CeMgS3 (P21/m) | r²SCAN | nearest-neighbour bond length d(Mg–S): 2.54 Å | nearest-neighbour bond length d(Ce–S): 2.76 Å
W3CrB4 (Imm2, #44) | r²SCAN | closest B–B contact distance: 1.84 Å | nearest-neighbour bond length d(Cr–B): 2.22 Å | nearest-neighbour bond length d(W–B): 2.29 Å
C19H14O2S3 (P-1) | r²SCAN+rVV10 | nearest-neighbour bond length d(C–H): 1.08 Å | nearest-neighbour bond length d(C–O): 1.22 Å | closest C–C contact distance: 1.38 Å | nearest-neighbour bond length d(C–S): 1.71 Å
Tl3InS3 (P2_1/m, #11) | r²SCAN+rVV10 | nearest-neighbour bond length d(In–S): 2.61 Å | nearest-neighbour bond length d(Tl–S): 2.89 Å
Tl2PbMnCl6 (P-1, #2) | r²SCAN+U+rVV10 | nearest-neighbour bond length d(Mn–Cl): 2.51 Å | nearest-neighbour bond length d(Pb–Cl): 2.84 Å | nearest-neighbour bond length d(Tl–Cl): 3.22 Å
C16H10AgClN4O6 (P-1) | r²SCAN+rVV10 | nearest-neighbour bond length d(O–H): 0.97 Å | nearest-neighbour bond length d(C–H): 1.08 Å | nearest-neighbour bond length d(C–N): 1.16 Å | nearest-neighbour bond length d(C–O): 1.35 Å | closest C–C contact distance: 1.38 Å | nearest-neighbour bond length d(O–Cl): 1.44 Å
ScCu4ZnAl2 (R-3m, #166) | r²SCAN | nearest-neighbour bond length d(Cu–Zn): 2.42 Å | nearest-neighbour bond length d(Cu–Al): 2.49 Å | nearest-neighbour bond length d(Sc–Cu): 2.73 Å
Nb3Mo (Fm-3m, #225) | r²SCAN | nearest-neighbour bond length d(Nb–Mo): 2.82 Å | closest Nb–Nb contact distance: 2.82 Å
La4CuIn3 (P4/mmm, #123) | r²SCAN | nearest-neighbour bond length d(La–Cu): 3.16 Å | nearest-neighbour bond length d(La–In): 3.43 Å
Mg3Zr5 (Cmmm, #65) | r²SCAN | closest Mg–Mg contact distance: 2.93 Å | closest Zr–Zr contact distance: 3.07 Å
BaAu4In2Bi (R-3m, #166) | r²SCAN | nearest-neighbour bond length d(Au–In): 2.78 Å | nearest-neighbour bond length d(Au–Bi): 3.07 Å | nearest-neighbour bond length d(Ba–Au): 3.40 Å
YRh2PtB (P4/mmm, #123) | r²SCAN | nearest-neighbour bond length d(Pt–B): 2.10 Å | nearest-neighbour bond length d(Rh–B): 2.11 Å | nearest-neighbour bond length d(Y–Rh): 2.97 Å
NbFe2Ru (F-43m, #216) | r²SCAN | closest Fe–Fe contact distance: 2.62 Å | nearest-neighbour bond length d(Fe–Ru): 2.62 Å | nearest-neighbour bond length d(Nb–Fe): 2.62 Å
Mn2Ga3 (P4/m) | r²SCAN | nearest-neighbour bond length d(Mn–Ga): 2.64 Å | closest Ga–Ga contact distance: 2.65 Å
TiAsO4 (Cm, #8) | r²SCAN+U | nearest-neighbour bond length d(As–O): 1.66 Å | nearest-neighbour bond length d(Ti–O): 1.78 Å
Li4Ag3SrF12 (Im-3) | r²SCAN | nearest-neighbour bond length d(Li–F): 2.00 Å | nearest-neighbour bond length d(Ag–F): 2.10 Å | nearest-neighbour bond length d(Sr–F): 2.65 Å
LaZnSnH (P4/nmm) | r²SCAN | nearest-neighbour bond length d(La–H): 2.52 Å | nearest-neighbour bond length d(Zn–Sn): 2.74 Å
YTiMnGe2 (I-4m2, #119) | r²SCAN | closest Ge–Ge contact distance: 2.53 Å | nearest-neighbour bond length d(Mn–Ge): 2.57 Å | nearest-neighbour bond length d(Ti–Ge): 2.57 Å | nearest-neighbour bond length d(Y–Ge): 3.12 Å
La3RuIn3Ge2 (P-62m, #189) | r²SCAN | nearest-neighbour bond length d(Ru–In): 2.88 Å | nearest-neighbour bond length d(In–Ge): 2.95 Å | nearest-neighbour bond length d(La–Ru): 3.01 Å
YPdZn (C2/m, #12) | r²SCAN | nearest-neighbour bond length d(Pd–Zn): 2.56 Å | nearest-neighbour bond length d(Y–Pd): 2.86 Å
Ag2Au5Zn2In (P4/mbm, #127) | r²SCAN | nearest-neighbour bond length d(Au–Zn): 2.61 Å | nearest-neighbour bond length d(Ag–Zn): 2.79 Å | nearest-neighbour bond length d(Au–In): 2.85 Å
In2GaVO6 (R3, #146) | r²SCAN+U | nearest-neighbour bond length d(Ga–O): 1.95 Å | nearest-neighbour bond length d(V–O): 1.99 Å | nearest-neighbour bond length d(In–O): 2.11 Å
Y2Fe3Ge5 (Ibam) | r²SCAN | nearest-neighbour bond length d(Fe–Ge): 2.33 Å | nearest-neighbour bond length d(Y–Ge): 2.96 Å
BaTmFe4O7 (P2_1, #4) | r²SCAN+U | nearest-neighbour bond length d(Fe–O): 1.88 Å | nearest-neighbour bond length d(Tm–O): 2.20 Å | nearest-neighbour bond length d(Ba–O): 2.72 Å